Computed values

When the silver form of boron-substituted FER-type silica with 4 Ge is calculated with r²SCAN-D4, the binding of CO is 106 kJ/mol, the binding of CO2 is 54.3 kJ/mol, the density is 2.43 g/cm³ and the largest sphere that passes is 3.2 Å.